DFT results

crystal; system; theory; remark; difference of the Y 3d binding energy from that of gaseous YF3 (the solid's counted from the Fermi level, and the gas's from the vacuum level) [eV]
monoclinic-phase HfO₂(010) capacitor with Mo(110) electrodes and 5.6 excess O atoms per nm²; "added Y atom (bonded to 6 O at 2.16 to 2.33 Å and 1 Mo at 3.56 Å; 3.0 Å into the monoclinic HfO2(010) from the electrode's outer plane) at Y on Hf's site (3.0 Å into the monoclinic HfO2(010) from the electrode's outer plane) in a stack"; LAK ΔSCF on r2SCAN geometries; "atoms' shifts narrowly missed their lab check; one small model of the interface; atoms move off their sites; the oxide's binding energies are probably too high"; -8.71